First-principles data

Q: What does PET-OMat-S (machine-learned potential) give for TaCrAl10 (space group P312)?
A: The lowest optical-branch frequency at the BZ center (negative for an imaginary mode) is 121.5 cm-1.

Task: estimate the vdW-DF result for lead zirconate (space group Amm2) (-3% (001) biaxial strain, out-of-plane dimension fixed).
Answer: electron effective mass m* 0.35 m0

Q: What does DFT (PBE) give for HfMoC2 (space group P4/mmm) (in the HfTiC2 lattice)?
A: The average DOS within approximately ±0.2 eV of the Fermi level is 0.420 states/eV per atom and the Fermi-surface average of vF is 6.407 10⁵ m/s.

Q: What does DFT (PBE) give for Cr2WMoN4 (space group P3m1) (4% unlike-species pairs, P3m1 ordering)?
A: The average DOS within approximately ±0.4 eV of the Fermi level is 0.588 states/eV per atom and the energy per atom referenced to the P3m1-ordered phase with 9% unlike pairs is 3.254 meV per atom.

Task: estimate the DFT-LDA result for a sheet of BSb.
Answer: conduction band minimum below the vacuum level 4.41 eV

Task: estimate the DFT (PBEsol) result for Cd2MnZnTe4 (space group Cm) (+2% uniaxial strain along [100]).
Answer: mean atomic volume 31.8 A^3/atom

Task: estimate the PET-MAD-S 1.6 (machine-learned potential) result for CdHgZn2Te4 (space group Cm).
Answer: mean atomic volume 31.8 A^3/atom

Q: What does DFT (PBE) give for Ta2NbC3 (space group C2/m) (Immm order)?
A: The average DOS within approximately ±0.4 eV of the Fermi level is 0.335 states/eV per atom.

Q: What does HSE06@PBE give for Ge2SiN4 (space group Pm) (ε = +2% along [010], all other strain components zero)?
A: The computed minimum direct energy gap is 4.554 eV.

Task: estimate the DFT (PBEsol) result for ε-FeSi-type nickel monosilicide (ε_[111] = +2.4%, uniaxial).
Answer: average DOS within approximately ±0.2 eV of the Fermi level 0.344 states/eV per atom, ΔE vs. the undeformed cell 3.796 meV per atom and axial stress under uniaxial loading (tensile positive) 4.528 GPa

Q: What does MACE-MPA-0 (machine-learned potential) give for sodium hexafluoroarsenate (space group Fm-3m)?
A: The mean atomic volume is 17.4 A^3/atom.

Q: What does DFT (PBE) give for Co4NiSi10 (space group C2/m)?
A: The average DOS within approximately ±0.4 eV of the Fermi level is 0.290 states/eV per atom.

Q: What does PBE+U give for Rb2K2Mn2O5 (space group P21/c)?
A: The mean atomic volume is 19.2 A^3/atom.

Q: What does DFT (r2SCAN) give for SrGe2O5 (space group P-1)?
A: The electron effective mass m* is 0.34 m0.

Q: What does vdW-DF-cx give for Pb2ZrTiO6 (space group I4mm)?
A: The computed minimum direct energy gap is 2.585 eV.

Q: What does HSE06@PBE give for Ag3Cl2F (space group I4/mmm)?
A: The computed minimum direct energy gap is 3.807 eV.